formula, case, functional, remark, quadrupole coupling eQVzz/h of ¹¹B [MHz], net spin on the atom (in its Voronoi cell) [electrons]
c-BN, "Va_{B}–O_{N} pair, charge +1, spin 3/2, about C3v symmetry, nucleus: B with 4 N at 1.53 to 1.57 Å, 1.53 Å from the atom with the most spin, mean of 3 alike", r2SCAN on HSE06 geometries, a state with opposed spins is lower; not HSE06's ground state, 0.34, -0.008